Computed values

reactant-side complex (gas-phase protolysis, TaBr₅ + PH₃ → Ta(PH₂)Br₄ + HBr), singlet by r²SCAN-D4//ωB97X-D3(BJ) (remark: not checked against measurements) -> enthalpy minus the summed enthalpies of the isolated reactants, all at 298 K -62.1 kJ/mol
reactant-side complex (gas-phase protolysis, Al(CH₃O)F₂ + CH₃OH → Al(CH₃O)₂F + HF), singlet by ωB97M-V//ωB97X-D3(BJ) (remark: not checked against measurements) -> enthalpy minus the summed enthalpies of the isolated reactants, all at 298 K -126.0 kJ/mol
ScCl₃·CH₃C(O)OH adduct preceding gas-phase protolysis to Sc(CH₃C(O)O)Cl₂ and HCl, singlet by PW6B95-D3(BJ)//ωB97X-D3(BJ) (remark: not checked against measurements) -> enthalpy minus the summed enthalpies of the isolated reactants, all at 298 K -159.3 kJ/mol
product complex of the gas-phase protolysis Hf(N(CH3)2)3Cp + N2H4 → Hf(N(CH3)2)2(NH2NH)Cp + HN(CH3)2, singlet by PW6B95-D3(BJ)//ωB97X-D3(BJ) (remark: not checked against measurements) -> enthalpy minus the summed enthalpies of the isolated reactants, all at 298 K -60.4 kJ/mol
oxidative-addition intermediate for RhCl(PF₃)(g) + GeH₄(g) → RhH(GeH₃)Cl(PF₃)(g), triplet, with both the old and the new bonds by r²SCAN-D4//ωB97X-D3(BJ) (remark: not checked against measurements) -> enthalpy minus the summed enthalpies of the isolated reactants, all at 298 K -76.4 kJ/mol
the product complex of the gas-phase ligand exchange Ir(CH3)3F3 + Al(CH3)3 → Ir(CH3)4F2 + Al(CH3)2F, doublet by PBE0-D3(BJ)//ωB97X-D3(BJ) (remark: not checked against measurements; strong spin-orbit coupling is left out) -> enthalpy minus the summed enthalpies of the isolated reactants, all at 298 K -295.1 kJ/mol
an intermediate of the gas-phase oxidative addition Rh(Me-amd)(CO) + H2S → RhH(Me-amd)(SH)(CO), singlet, with both the old and the new bonds; Me-amd: N,N'-dimethylacetamidinate by PW6B95-D3(BJ)//ωB97X-D3(BJ) (remark: not checked against measurements) -> enthalpy minus the summed enthalpies of the isolated reactants, all at 298 K -100.0 kJ/mol
reactant complex of the gas-phase ligand exchange Nb((CH3)3CN)(N(CH3)2)3 + Zn(C2H5)2 → Nb((CH3)3CN)(N(CH3)2)2(C2H5) + Zn(N(CH3)2)(C2H5), singlet by r²SCAN-D4//ωB97X-D3(BJ) (remark: not checked against measurements) -> enthalpy minus the summed enthalpies of the isolated reactants, all at 298 K -47.9 kJ/mol
reactant complex of the gas-phase abstraction Ru(EtCp)(dmpd) + F → Ru(cyclo[C(CH2CH2)CHCHCHCH])(dmpd) + HF, doublet; dmpd: 2,4-dimethylpentadienyl by PW6B95-D3(BJ)//ωB97X-D3(BJ) (remark: not checked against measurements) -> enthalpy minus the summed enthalpies of the isolated reactants, all at 298 K -242.3 kJ/mol
the reactant complex of the gas-phase protolysis SnCl2 + CH3CH(CH3)OH → Sn(CH3CH(CH3)O)Cl + HCl, singlet by ωB97M-V//ωB97X-D3(BJ) (remark: not checked against measurements) -> enthalpy minus the summed enthalpies of the isolated reactants, all at 298 K -80.7 kJ/mol
the reactant complex of the gas-phase ligand exchange TaH3Cp2 + Zn(C2H5)2 → TaH2(C2H5)Cp2 + ZnH(C2H5), singlet by PW6B95-D3(BJ)//ωB97X-D3(BJ) (remark: not checked against measurements) -> enthalpy minus the summed enthalpies of the isolated reactants, all at 298 K -51.4 kJ/mol
intermediate of the gas-phase ligand exchange Nb(N(CH3)2)5 + BH3 → NbH(N(CH3)2)4 + BH2N(CH3)2, singlet, with both the old and the new bonds by ωB97M-V//ωB97X-D3(BJ) (remark: not checked against measurements) -> enthalpy minus the summed enthalpies of the isolated reactants, all at 298 K -175.4 kJ/mol
the reactant complex of the gas-phase ligand exchange CoCp2 + Al(CH3)3 → Co(CH3)Cp + Al(CH3)2Cp, doublet by PBE0-D3(BJ)//ωB97X-D3(BJ) (remark: not checked against measurements) -> enthalpy minus the summed enthalpies of the isolated reactants, all at 298 K -41.2 kJ/mol
gas-phase CoCl₂···SiH₂Cl₂ adduct formed prior to ligand exchange to CoHCl and SiHCl₃, quartet by ωB97M-V//ωB97X-D3(BJ) (remark: not checked against measurements) -> enthalpy minus the summed enthalpies of the isolated reactants, all at 298 K -37.2 kJ/mol
reactant complex of the gas-phase protolysis ScCp2Cl + HCOOH → Sc(HCOO)CpCl + CpH, singlet by PW6B95-D3(BJ)//ωB97X-D3(BJ) (remark: not checked against measurements) -> enthalpy minus the summed enthalpies of the isolated reactants, all at 298 K -107.3 kJ/mol
product-side complex on the gas-phase ligand-exchange pathway from CrO₂Cl₂ + AlI₃ to CrO₂ClI + AlClI₂, singlet by PBE0-D3(BJ)//ωB97X-D3(BJ) (remark: not checked against measurements) -> enthalpy minus the summed enthalpies of the isolated reactants, all at 298 K -108.4 kJ/mol